Calculated properties

Within PW6B95-D3(BJ)//ωB97X-D3(BJ), the reaction of Si(OCH3)4 with HBr to form SiBr(OCH3)3 and CH3OH in the gas phase is found to have a reaction enthalpy at 298 K of 13.6 kJ/mol.
Within PW6B95-D3(BJ)//ωB97X-D3(BJ), the reaction of SiH2F2 with H2 to form SiH3F and HF in the gas phase is found to have a reaction enthalpy at 298 K of 140.0 kJ/mol.
Within ωB97M-V//ωB97X-D3(BJ), the metathesis reaction Ti(CH3)Cl3 + Zn(C2H5)2 → Ti(C2H5)Cl3 + Zn(C2H5)(CH3) in the gas phase (remark: not checked against measurements) is found to have a reaction enthalpy at 298 K of -17.1 kJ/mol, a Gibbs energy of reaction at 100 °C and 1 bar of -21.1 kJ/mol, a Gibbs energy of reaction at 200 °C and 1 bar of -21.8 kJ/mol, a Gibbs energy of reaction at 300 °C and 1 bar of -22.5 kJ/mol and a Gibbs energy of reaction at 400 °C and 1 bar of -23.1 kJ/mol.
the gas-phase abstraction Ir(MeCp)(chd) + Cl → Ir(cyclo[CH2CHCHCHCHCH])(MeCp) + HCl (chd: 1,3-cyclohexadiene) was studied in ωB97M-V//ωB97X-D3(BJ) (remark: this method missed its lab check on transition metals' reaction enthalpies), where its reaction enthalpy at 298 K equals -55.0 kJ/mol, its Gibbs energy of reaction at 100 °C and 1 bar equals -66.7 kJ/mol, its Gibbs energy of reaction at 200 °C and 1 bar equals -70.2 kJ/mol, its Gibbs energy of reaction at 300 °C and 1 bar equals -73.9 kJ/mol and its Gibbs energy of reaction at 400 °C and 1 bar equals -77.6 kJ/mol.
Within ωB97M-V//ωB97X-D3(BJ), the vapor-phase protolysis Si(CH3)2(N(CH3)2)(NH2) + NH3 → Si(CH3)(N(CH3)2)(NH2)2 + CH4 is found to have a reaction enthalpy at 298 K of -69.3 kJ/mol, a Gibbs energy of reaction at 100 °C and 1 bar of -63.9 kJ/mol, a Gibbs energy of reaction at 200 °C and 1 bar of -62.5 kJ/mol, a Gibbs energy of reaction at 300 °C and 1 bar of -61.0 kJ/mol and a Gibbs energy of reaction at 400 °C and 1 bar of -59.6 kJ/mol.
Within CCSD(T)//ωB97X-D3(BJ), the gas-phase ligand exchange ZrH3Cl + SiH4 → ZrH4 + SiH3Cl (remark: not checked against measurements) is found to have a reaction enthalpy at 298 K of 144.3 kJ/mol.
Within PW6B95-D3(BJ)//ωB97X-D3(BJ), the metathesis reaction Ti(CH3)Cl3 + SiH(CH3)3 → TiH(CH3)Cl2 + SiCl(CH3)3 in the gas phase (remark: not checked against measurements) is found to have a reaction enthalpy at 298 K of 79.0 kJ/mol.
Within PBE0-D3(BJ)//ωB97X-D3(BJ), the reaction of TaH2(CH3O)3 with H2 to form TaH3(CH3O)2 and CH3OH in the gas phase (remark: the same calculation in ωB97M-V missed its lab check on transition metals' reaction enthalpies) is found to have a reaction enthalpy at 298 K of 130.8 kJ/mol.
Within r2SCAN-D4//ωB97X-D3(BJ), the gas-phase abstraction Pt(MeCp)(CH3)3 + F → Pt(cyclo[C(CH2)CHCHCHCH])(CH3)3 + HF (remark: the same calculation in ωB97M-V missed its lab check on transition metals' reaction enthalpies) is found to have a reaction enthalpy at 298 K of -194.5 kJ/mol.
Within r2SCAN-D4//ωB97X-D3(BJ), the gas-phase ligand exchange SiH3F + BH3 → SiH4 + BH2F (remark: not checked against measurements) is found to have a reaction enthalpy at 298 K of -28.3 kJ/mol.
Within PW6B95-D3(BJ)//ωB97X-D3(BJ), the metathesis reaction SiH3I + BH3 → SiH4 + BH2I in the gas phase (remark: not checked against measurements) is found to have a reaction enthalpy at 298 K of -0.4 kJ/mol.
the gas-phase protolysis RhCl(PF3)2 + (CH3)2NNH2 → Rh(CH3N(CH3)NH)(PF3)2 + HCl was studied in PW6B95-D3(BJ)//ωB97X-D3(BJ) (remark: the same calculation in ωB97M-V missed its lab check on transition metals' reaction enthalpies), where its reaction enthalpy at 298 K equals -17.0 kJ/mol.